Simulation summary

Calculations on indium impurity atoms dissolved in MoP (P-6m2) (chemical potentials bounded by the elemental phases or spontaneous vacancy formation, competing compounds not considered) with RPBE on r2SCAN geometries (remark: the same calculation in r2SCAN missed its lab check) yield an equilibrium activation energy of diffusion by P vacancies, from its most stable site (Mo-rich) of 3.32 eV and an equilibrium activation energy of diffusion by P vacancies, from its most stable site (P-rich) of 5.20 eV.